DFT-r2SCAN gives Co$_2$Y$_5$Ge in I4/mcm, No. 140 a 4p-projected electron count per Ge site in the occupied bands of 3.3 and a DOS-weighted average of E − E$_F$ over occupied Ge 4p states of -2.17 eV.
r²SCAN+rVV10 gives MgPbBaBr$_6$ in P$\bar{3}$1c, No. 163 a 5p-projected electron count per Ba site in the occupied bands of 6.0, a normalized first moment of the occupied Ba 5p projected density of states about the VBM of -11.63 eV, a 6s-projected electron count per Pb site in the occupied bands of 2.0, a normalized first moment of the occupied Pb 6s projected density of states about the VBM of -6.09 eV, a 6p-projected electron count per Pb site in the occupied bands of 1.4 and a 4p-projected electron count per Br site in the occupied bands of 5.6.
r²SCAN+rVV10 gives NbSe$_2$ (niobium(IV) selenide) in P6$_3$/mmc, No. 194 a 4d-projected electron count per Nb site in the occupied bands of 4.1, a 4p-projected electron count per Se site in the occupied bands of 4.3 and a DOS-weighted average of E − E$_F$ over occupied Se 4p states of -3.24 eV.
r²SCAN+U predicts that Fe$_{13}$O$_{14}$ in R$\bar{3}$, No. 148 has a 3d-projected electron count per Fe site in the occupied bands of 6.1, a DOS-weighted average of E − E$_F$ over occupied Fe 3d states of -4.27 eV, a 2p-projected electron count per O site in the occupied bands of 5.3 and a DOS-weighted average of E − E$_F$ over occupied O 2p states of -4.50 eV.